Computed values

With RPBE on r2SCAN+rVV10 geometries, we obtain for one Sn atom on free-standing monolayer h-BN with a four-atom hole (one N and its three neighbours) (remark: the same calculation in r2SCAN+rVV10 missed its lab check) a maximum binding energy over all sites, relative to the free atom (positive = bound) of 4.92 eV and a lowest-energy-site energy with respect to an adatom on the pristine monolayer of -4.88 eV.

Calculations on the reaction [CH3S]* + MoCl5 → Cl* + [CH3S]MoCl4* at a full inhibitor layer of methanethiol (bound by MeSH → CH3S* + ½ H2; 8.1 per nm²) on bare W(110) slab (cell footprint 1.48 nm²) with optB88-vdW//r2SCAN+rVV10 (remark: not checked against measurements; a lower path may exist; from a constrained structure, not a true saddle) yield a ΔE‡ relative to the separated reactants of 0.95 eV.